{"compound": "gaseous SrCp2⁺", "system": "doublet, cation of: bis(cyclopentadienyl)strontium", "method": "ωB97X-D3(BJ)", "shortest Sr-C distance (center to ligand) [Å]": 2.688, "longest Sr-C distance (center to ligand) [Å]": 2.938, "Cp-Sr-Cp angle [degrees]": 114}